| formula | symmetry | system | method | remark | result | experiment |
|---|---|---|---|---|---|---|
| intermetallic Ti2WAl(110) surface | P4/mmm, tetragonal | 11.4 Å thick layer | LDA | - | electronic density of states near the Fermi level (within about 0.2 eV) 0.938 states/eV per atom | - |
| Zr4AuN3 | P63/mmc | neutral N vacancy (site 2 of 2), 48-atom cell, from the pure elements | r²SCAN | - | energy of formation 3.98 eV | - |
| LaRuSbO6(11-20) surface | P312, trigonal | 7.9 Å thick layer | N12 | doubtful: it includes the strain energy of another functional's geometry | surface energy γ 1.14 J m⁻² | - |
| intermetallic Fe3Co2Ni3 | P4mm, tetragonal | - | PBEsol | - | single-crystal elastic constant C13 159.4 GPa; single-crystal elastic constant C33 281.9 GPa; single-crystal elastic constant C44 107.9 GPa; maximum site-projected spin moment 2.537 μ_B; Hill-averaged Poisson ratio 0.350; isotropic aggregate VP 5.770 km/s | - |
| intermetallic PdAuAgIn | P4_2/mmc, tetragonal | neutral V_In center, 32 atoms/cell | r²SCAN | - | average outward movement of the atoms coordinating the defect site -0.048 Å; largest displacement of a host atom 0.199 Å | - |
| La2GeI2 | P-3m1, trigonal | nanosheet, layer number N = 1 | PBEsol+D3 | - | E_vac − E_CBM 4.52 eV | - |
| NbCuSe2 | P63mc | neutral Cu interstitial, 32-atom cell, from the pure elements | HSE06 | doubtful: it includes the strain energy of another functional's geometry | energy of formation 1.62 eV | - |
| WMoS3Se | P-3m1, trigonal | I_Se center, 1/6 substitution | r2SCAN+D3(BJ) | - | lattice parameter a 3.204 Å; length of lattice vector c 25.37 Å; average bond length at the dopant site (3 nearest neighbors) 2.806 Å; relative variation of the volume per atom 1.405 % | - |
| intermetallic Ir3Rh3Pt | R-3, rhombohedral | - | PBEsol | - | volume per atom 13.9 Å^3/atom | - |
| LuSbI6 | C2, monoclinic | nanosheet, layer number N = 1 | HSE06+D3 | - | ionization potential 6.72 eV | - |
| molybdenum iridium silicide MoIrSi | Pnma, orthorhombic | Al_Si center, 1/8 substitution | HSE06 | - | ΔE_sub 0.81 eV | - |
| TaSi2C3 | P3m1 | (11-20) surface, 7.0 Å film | PBEsol | - | work function Φ 4.32 eV | - |
| intermetallic YbGdCu4 | I-4m2, tetragonal | - | PBEsol | - | volume per atom 16.0 Å^3/atom | - |
| La2YSb3O8I2 | I4mm, tetragonal | - | HSE06 | - | density 6.291 g cm⁻³; mean NN distance 2.357 Å; lattice parameter a 5.520 Å; length of lattice vector c 19.30 Å; mean interatomic distance between yttrium and its 4 nearest neighbouring atoms 2.255 Å; mean interatomic distance between antimony and its 4 nearest neighbouring atoms 2.156 Å | - |
| vanadium germanide V7Ge | Pm-3, cubic | Sn_Ge center, 1/4 substitution | LDA | - | electronic density of states near the Fermi level (within about 0.4 eV) 1.085 states/eV per atom | - |
| HfSn2S4Se2 | C2/m, monoclinic | nanosheet, 3 monolayers | optB86b-vdW | - | E_vac − E_CBM 5.71 eV | - |
| CaPb2O2Cl2 | C2/m, monoclinic | - | rVV10 | - | formation energy -1.93 eV atom⁻¹ | - |
| SrAu5Zn | - | (100) film, about 11 Å thick, with Pt for the outermost Au | HSE06 | doubtful | electronic density of states near the Fermi level (within about 0.2 eV) 0.242 states/eV per atom | - |
| magnesium cadmium zinc oxide Mg3CdZn2O6 | C222, orthorhombic | neutral V_Zn center, 48 atoms/cell | TASK | - | net spin magnetic moment per cell 1.999 μ_B; maximum site-projected spin moment 0.415 μ_B | - |
| Ta2O5 | Pbam | W substituting for Ta, 25% W | PBEsol | - | calculated largest eigenvalue gap in the neighborhood of the Fermi level 2.557 eV; calculated E_gap (HOMO-LUMO) 0.000 eV | undoped Ta2O5 (phase not stated): band gap = 3.9 eV |
| intermetallic SrYAu2Zn2(11-20) surface | P-3m1, trigonal | 9.1 Å thick layer | r²SCAN | - | work function Φ 3.36 eV | - |
| Al2S2Se | I4_1md, tetragonal | neutral Se_S center, 40 atoms/cell | HSE06 | - | average outward movement of the atoms coordinating the defect site 0.031 Å; largest displacement of a host atom 0.049 Å | - |
| intermetallic FeCoPt2(100) surface | I4/mmm, tetragonal | 7.5 Å thick layer | PBEsol | - | surface energy γ 2.56 J m⁻² | - |
| scandium gallium nitride Sc5Ga2N7 | C2/m, monoclinic | (100) face, 9.8 Å thick layer | HSE06 | - | E_vac − E_CBM 3.41 eV | - |
| intermetallic Fe7Ni | P4/mmm, tetragonal | - | PBEsol+DMFT | - | largest persistent d-electron local moment in the paramagnet 1.816 μ_B; largest instantaneous d-shell magnetic moment 2.365 μ_B | - |
| intermetallic Ca2Mg3Ag | P6_3/mmc, hexagonal | Pb_Ag center, 1/6 substitution | r²SCAN | - | lattice parameter a 6.104 Å; length of lattice vector c 9.740 Å; average bond length at the dopant site (6 nearest neighbors) 3.095 Å; relative variation of the volume per atom 0.919 % | - |
| titanium tungsten silicide TiWSi4 | C2/m, monoclinic | (100) face, 13.6 Å thick layer | PBEsol | - | electronic density of states near the Fermi level (within about 0.2 eV) 0.523 states/eV per atom | - |
| intermetallic Ir4CoAl5(110) surface | P4/mmm, tetragonal | 8.4 Å thick layer | HSE06 | - | electronic density of states near the Fermi level (within about 0.2 eV) 0.289 states/eV per atom; spin polarization near the Fermi level 2.43 % | - |
| Ni8Sn2Sb | Immm | (001) surface, 5.5 Å film | r²SCAN | - | calculated VBM–CBM gap 0.00 eV | - |
| SrSiO3 | Pna21 | (010) surface, 11.3 Å film | MACE-MPA-0 (machine-learned potential) | - | surface energy γ 0.66 J m⁻² | - |
| Cd2SeTe(100) surface | P4/nmm, tetragonal | 4.2 Å thick layer | PET-OMat-S (machine-learned potential) | - | surface energy γ 0.18 J m⁻² | - |
| rammelsbergite (NiAs2) | Pnnm | (100) surface, 4.7 Å film | PBEsol | - | work function Φ 4.84 eV | - |